Simulation summary

- free-standing HfO$_{2}$ slab (parent phase: polar orthorhombic Pca21, orientation: (101), cation layers: 8), polar c axis, coverage of 1 H$_{2}$O per 36 Å² on each face: r2SCAN on r2SCAN+rVV10 geometries (remark: not checked against measurements) energy of the crystal that it was cut from relative to the bulk monoclinic (P21/c) phase 61.7 meV per cation
- unsupported 6-cation-layer Hf$_{0.5}$Zr$_{0.5}$O$_{2}$ (010) slab cleaved from the centrosymmetric orthorhombic Pbcn phase, indices defined for lattice constants 4.9, 5.7, 5.2 Å, hafnium and zirconium occupying alternate planes, double-sided adsorption with 1 H$_{2}$O per side in a 26 Å² cell: r2SCAN+rVV10 (remark: not checked against measurements) energy of the crystal that it was cut from relative to the bulk monoclinic (P21/c) phase 131.9 meV per cation
- unsupported 6-cation-layer ZrO$_{2}$ (010) slab cleaved from the centrosymmetric orthorhombic Pbcn phase, hkl relative to a 5.0 Å × 5.6 Å × 5.2 Å cell, unpassivated: r2SCAN+rVV10 (remark: not checked against measurements) energy of the crystal that it was cut from relative to the bulk monoclinic (P21/c) phase 142.5 meV per cation